Calculated properties

| Compound | Space group | Method | Result |
|---|---|---|---|
| CaMnPdAs2 | I-4m2, No. 119 | DFT (r2SCAN) | average Bader volume of Ca 14.2 Å3; average Bader volume of Mn 13.1 Å3; average Bader volume of Pd 20.4 Å3; average Bader volume of As 24.4 Å3 |
| C3H20Cl2N2O5Pt | P-1, No. 2 | r2SCAN+rVV10 | average Bader volume of N 10.1 Å3; average Bader volume of H 4.3 Å3; average Bader volume of Pt 13.3 Å3; average Bader volume of C 9.2 Å3; average Bader volume of O 18.1 Å3; average Bader volume of Cl 30.7 Å3 |
| FeAlAm3S7 | P63 | DFT (r2SCAN) | average Bader volume of Fe 10.2 Å3; average Bader volume of Al 4.9 Å3; average Bader volume of Am 20.2 Å3; average Bader volume of S 26.5 Å3 |
| LaAu5Ga2 | Immm, No. 71 | DFT (r2SCAN) | average Bader volume of La 22.4 Å3; average Bader volume of Au 22.1 Å3; average Bader volume of Ga 13.9 Å3 |